Computed values

DFT-r2SCAN predicts that AsBi2PZr4 in P-3m1, #164 has a σ_abs/V for a small spherical nanoparticle in water at λ = 400–700 nm of 12 μm²/μm³ and a σ_abs/V for a small spherical nanoparticle in water at λ = 700–1350 nm of 5.7 μm²/μm³.

DFT-r2SCAN predicts that Nb4GeC2P in P-6m2 has a σ_abs/V for a small spherical nanoparticle in water at λ = 400–700 nm of 13 μm²/μm³ and a σ_abs/V for a small spherical nanoparticle in water at λ = 700–1350 nm of 4.5 μm²/μm³.